Computed values

Crystal; Space group; Theory; Remark; Result
monoclinic Ag2Mn2GeS6; C2/m, monoclinic; DFT (r2SCAN); -; "mean Ag Bader volume 20.1 Å³; mean Mn Bader volume 10.3 Å³; mean Ge Bader volume 10.7 Å³; mean S Bader volume 23.6 Å³"
rhombohedral BaIr2Zn; R-3m, rhombohedral; DFT (r2SCAN); -; "volume-normalised absorption cross-section of a small spherical particle in water over 400–700 nm 19 μm²/μm³; volume-normalised absorption cross-section of a small spherical particle in water over 700–1350 nm 4.9 μm²/μm³"
tetragonal Ti4In5Al; P4/m, tetragonal; DFT (r2SCAN); -; "mean Ti Bader volume 13.8 Å³; mean In Bader volume 23.8 Å³; mean Al Bader volume 17.5 Å³"
trigonal Ti6Sn2N; P-3m1, trigonal; DFT (r2SCAN); metallic, and in good metals electrons carry most of the heat; "B/G ratio 3.03; longitudinal elastic wave velocity (v_l) 5.54 km/s; shear sound velocity 2.65 km/s; mean acoustic wave velocity 2.98 km/s; T_D 351 K; κ_L,min 0.94 W m-1 K-1"
tetragonal Sc2MgMnC; P4/mmm, tetragonal; DFT (r2SCAN); -; "second-order elastic constant C11 212 GPa; second-order elastic constant C12 23.9 GPa; second-order elastic constant C13 38.6 GPa; second-order elastic constant C33 188 GPa; second-order elastic constant C44 79.3 GPa; second-order elastic constant C66 54.1 GPa"
AgF; P21/m; DFT (r2SCAN); -; "Im ε_inter at ħω = 3 eV 2.0; Im ε_inter at ħω = 5 eV 2.2"
monoclinic HoErNCl3; C2/m, monoclinic; r²SCAN+rVV10; -; energy separation between the two highest valence bands 0.51 eV
triclinic C7H11NO8Sr; P-1, triclinic; hybrid DFT (HSE06); -; computed electronic band gap 4.8 eV
AgInSeS; I212121; r²SCAN+rVV10; -; "mean energy of the filled selenium 4p states measured from the valence band edge -2.72 eV; 3p orbital population per S atom (occupied states) 4.8; mean energy of the filled sulfur 3p states measured from the valence band edge -3.14 eV"
orthorhombic Mg6Pd; Cmcm, orthorhombic; DFT (r2SCAN); metallic, and in good metals electrons carry most of the heat; "B/G ratio 1.89; longitudinal elastic wave velocity (v_l) 5.48 km/s; shear sound velocity 3.06 km/s; mean acoustic wave velocity 3.40 km/s; T_D 369 K; κ_L,min 0.86 W m-1 K-1"
monoclinic Ba2GdAg5Se6; C2/m, monoclinic; r²SCAN+rVV10; -; computed lowest direct bandgap 1.58 eV
tetragonal ScCuAu; I4mm, tetragonal; DFT (r2SCAN); -; "CIE L* 76; CIELAB a* -11; CIELAB b* 7; C* (CIELAB color) 13"